BaNpO2(PO4)·H2O (space group #14)
functional: r2SCAN
calculated VBM–CBM gap: 1.83 eV

CuSnP (space group #187)
functional: HSE06
calculated VBM–CBM gap: 0.00 eV

K2NHS2O7 (space group #14)
functional: HSE06
calculated VBM–CBM gap: 7.35 eV

Sn2Sb2Te5 (space group #164)
functional: r²SCAN+rVV10
calculated VBM–CBM gap: 0.00 eV

CaC2O2N2 (space group #161)
functional: HSE06
calculated VBM–CBM gap: 5.23 eV

Sc6C2Se3S (space group C2/m)
functional: HSE06
calculated VBM–CBM gap: 0.00 eV

NaCu(SO4)F (space group C2/c)
functional: HSE06
calculated VBM–CBM gap: 4.36 eV

Na2BaCd2Sn2 (space group #166)
functional: HSE06
calculated VBM–CBM gap: 0.00 eV